## C₄H₄N₆S₄Zn [P2₁2₁2₁, no. 19]
r2SCAN+SOC results
r2SCAN gap with the coupling: 3.33 eV

## La3YNi8 [R3m]
DFT-r2SCAN results
colour CIELAB (L*): 80
colour CIELAB (a*): -2
colour CIELAB (b*): -1
colour CIELAB (C*): 2

## Pt₂Mg₉Ba [I4₁/amd, no. 141]
DFT-r2SCAN results
nearest neighbours (Mg–Pt): 2.80 Å
nearest neighbours (Mg–Mg): 2.91 Å
nearest neighbours (Ba–Mg): 3.74 Å

## PdGaTeO6 [C2/c]
DFT-r2SCAN results
electron effective mass: 1.10 m_e